With DFT (PBEsol), we obtain for Cu3S2Se in #187 ((0001)-plane biaxial strain: -1.5%) a lattice constant a of 3.744 Å, a lattice constant c of 16.72 Å, a density of 5.461 g/cm³, a mean distance to the nearest neighbour of 2.224 Å, a shortest distance from Cu to its first shell of neighbours of 2.162 Å and a longest distance from Cu to its first shell of neighbours of 2.327 Å.
Calculations on NbWCo6 in #187 with AM05 yield a density of states within about 0.2 eV of the Fermi level of 0.933 states/eV per atom.